BEEF-vdW on rescaled rev-vdW-DF2 geometries run on atomic F adlayer on the Al-terminated NiAl(100) surface, 4.5 F/nm² (remark: the same calculation in rev-vdW-DF2 missed its lab check on pure metals; the clean slab may be magnetic; metastable, as a structure with another adatom moved lies lower) finished: ⟨E_ads⟩ per F, reference HF(g) − ½ H₂(g), negative if exothermic = -2.12 eV